rutile SnO₂ in P4₂/mnm, Sn-site Ag, charge -1, spin 1, about D2h symmetry, nucleus: Sn with 6 O at 2.02 to 2.08 Å, 3.71 Å from the atom with the most spin, mean of 4 alike by hybrid DFT (HSE06) (remark: the isotropic part lacks core polarization) → principal ¹¹⁹Sn hyperfine value (smallest in size) 14.5 MHz, principal ¹¹⁹Sn hyperfine value (middle in size) 20.9 MHz, principal ¹¹⁹Sn hyperfine value (largest in size) 21.9 MHz